Calculated properties

When the complex formed by substitutional C on the N site and substitutional C on the N site in h-BN [P6₃/mmc] (at the measured lattice, charge +1, spin 1/2, about C2v symmetry, nucleus: N with 3 B at 1.42 to 1.46 Å, 2.56 Å from the atom with the most spin) is calculated with HSE06, the integrated p spin density inside the atomic PAW sphere is 0.088 electrons.

We ran HSE06 on K on Ga's site in wurtzite GaN [P63mc] (charge 0, spin 1, about Cs symmetry, nucleus: N with 3 Ga at 1.94 to 1.96 Å and 1 K at 2.35 Å, with the most spin, mean of 2 alike) and found that its integrated p spin density inside the atomic PAW sphere is 0.549 electrons.

We ran HSE06 on interstitial Ni in α-Al2O3 [R-3c] (charge +2, spin 1, about S6 symmetry, nucleus: O with 4 Al at 1.90 to 2.08 Å and 1 Ni at 1.97 Å, 1.97 Å from the atom with the most spin, mean of 6 alike) and found that its integrated p spin density inside the atomic PAW sphere is 0.052 electrons.

We ran HSE06 on the complex formed by substitutional P on the Si site and substitutional La on the Hf site in zircon-type HfSiO₄ (charge -1, spin 1/2, about C1 symmetry, nucleus: O with 1 P at 1.61 Å and 2 Hf at 2.18 to 2.30 Å, 1.61 Å from the atom with the most spin) (remark: this charge is never the stable one) and found that its integrated p spin density inside the atomic PAW sphere is 0.027 electrons.

When the complex formed by substitutional N on the O site and substitutional Al on the Ge site in α-quartz GeO₂ (charge +1, spin 1/2, about C1 symmetry, nucleus: O with 1 N at 1.33 Å and 1 Ge at 1.88 Å, part of the defect, 1.33 Å from the atom with the most spin) is calculated with HSE06, the integrated p spin density inside the atomic PAW sphere is 0.232 electrons.

When a K interstitial in α-quartz SiO₂ [P3₂21] (charge 0, spin 1/2, about C1 symmetry, nucleus: O with 2 Si at 1.60 to 1.75 Å and 1 K at 2.76 Å, 1.75 Å from the atom with the most spin) is calculated with HSE06 (remark: this charge is never the stable one), the integrated p spin density inside the atomic PAW sphere is 0.084 electrons.

We ran HSE06 on substitutional Rh on the Hf site in baddeleyite-type HfO₂ (charge 0, spin 1/2, about C1 symmetry, nucleus: O with 1 Rh at 1.91 Å and 2 Hf at 2.09 to 2.16 Å, 1.91 Å from the atom with the most spin) and found that its integrated p spin density inside the atomic PAW sphere is 0.076 electrons.

When Y on Zr's site in HfZrO4 [Pc] (polar orthorhombic phase, Hf and Zr in alternate (001) planes, charge +1, spin 1, about C1 symmetry, nucleus: O with 2 Hf at 2.08 to 2.13 Å, 1 Zr at 2.20 Å and 1 Y at 3.04 Å, 4.61 Å from the atom with the most spin) is calculated with HSE06 (remark: a lower, rearranged state exists), the integrated p spin density inside the atomic PAW sphere is 0.041 electrons.

When Nb on Zr's site next to Y on Zr's site in monoclinic ZrO2 [P21/c] (charge +1, spin 1/2, about C1 symmetry, nucleus: O with 2 Zr at 2.17 to 2.19 Å and 1 Y at 2.36 Å, with the most spin) is calculated with HSE06, the integrated p spin density inside the atomic PAW sphere is 0.658 electrons.

We ran HSE06 on the complex formed by substitutional Ge on the Y site and substitutional Ca on the Y site in cubic Y₂O₃ (charge +2, spin 1, on the Y site with 6 O at a mean 2.28 Å and the Y site with 6 O at a mean 2.28 Å, about C1 symmetry, nucleus: O with 3 Y at 2.25 to 2.35 Å, 4.65 Å from the atom with the most spin) and found that its integrated p spin density inside the atomic PAW sphere is 0.664 electrons.

When the complex formed by substitutional Zr on the Al site and substitutional Zn on the Al site in AlN (charge -1, spin 1/2, about Cs symmetry, nucleus: N with 3 Al at 1.86 to 1.87 Å and 1 Zr at 2.26 Å, 2.26 Å from the atom with the most spin) is calculated with HSE06, the integrated p spin density inside the atomic PAW sphere is 0.004 electrons.

When substitutional Cu on the Sn site in rutile SnO₂ [P4₂/mnm] (charge 0, spin 3/2, about C2v symmetry, nucleus: O with 1 Cu at 2.08 Å and 2 Sn at 2.22 Å, 2.08 Å from the atom with the most spin) is calculated with HSE06 (remark: the ground state is unsure), the integrated p spin density inside the atomic PAW sphere is 0.772 electrons.